[DFT (PBEsol)] single W adatom on the Ru(0001) surface whose outermost layer is one-quarter Al (remark: the same calculation in r2SCAN+rVV10 missed its lab check on metal adatoms; the added element's arrangement is assumed): Ead, free-atom reference (negative for exothermic adsorption) = -7.673 eV
[RPBE] single Cu adatom on the Ta(110) surface whose outermost layer is one-quarter Ti (remark: the same calculation in r2SCAN+rVV10 missed its lab check on metal adatoms; the added element's arrangement is assumed): Ead, free-atom reference (negative for exothermic adsorption) = -3.300 eV
[RPBE] isolated Mo atom adsorbed on Cu(111) covered by two pseudomorphic Zn overlayers (remark: the same calculation in r2SCAN+rVV10 missed its lab check on metal adatoms; the adatom is metastable, as it's lower once it enters or rearranges the surface; functionals disagree on its spin; the added element's arrangement is assumed): Ead, free-atom reference (negative for exothermic adsorption) = -1.813 eV
[DFT (PBEsol)] single Mo adatom on the W(110) surface whose outermost layer is one-quarter Ru (remark: the same calculation in r2SCAN+rVV10 missed its lab check on metal adatoms; the added element's arrangement is assumed): Ead, free-atom reference (negative for exothermic adsorption) = -6.168 eV
[r²SCAN+rVV10] single Al adatom on one-layer MoS2 (remark: this method missed its lab check on metal adatoms; may depend on the cell and k-mesh): Ead, free-atom reference (negative for exothermic adsorption) = -1.529 eV
[RPBE] Rh monomer on bare RuAl(110) (remark: the same calculation in r2SCAN+rVV10 missed its lab check on metal adatoms): Ead, free-atom reference (negative for exothermic adsorption) = -4.353 eV
[rev-vdW-DF2] single Mo adatom on Mo(110), with half a layer of O in threefold hollows (2×1) (remark: the same calculation in r2SCAN+rVV10 missed its lab check on metal adatoms; the adatom is metastable, as it's lower once it enters or rearranges the surface): Ead, free-atom reference (negative for exothermic adsorption) = -4.530 eV
[rev-vdW-DF2] Ru monomer on bare GaN(10-10) (remark: the same calculation in r2SCAN+rVV10 missed its lab check on metal adatoms): Ead, free-atom reference (negative for exothermic adsorption) = -3.310 eV
[RPBE] single Si_ad on TiN(111) + 1 ML O (adlayer at the next N lattice positions) (remark: not checked against measurements; an idealized termination): Ead, free-atom reference (negative for exothermic adsorption) = -3.469 eV
[r²SCAN+rVV10] Cu monomer on bare RuO2(110) (remark: this method missed its lab check on metal adatoms; the slab's magnetism may be an artefact): Ead, free-atom reference (negative for exothermic adsorption) = -2.640 eV
[DFT (PBEsol)] a single Al adatom on Al(111) with Ta in a quarter of its top layer (remark: the same calculation in r2SCAN+rVV10 missed its lab check on metal adatoms; the added element's arrangement is assumed): Ead, free-atom reference (negative for exothermic adsorption) = -2.882 eV
[r²SCAN+rVV10] single W adatom on the Rh(111) surface (remark: this method missed its lab check on metal adatoms; the slab's magnetism may be an artefact): Ead, free-atom reference (negative for exothermic adsorption) = -6.371 eV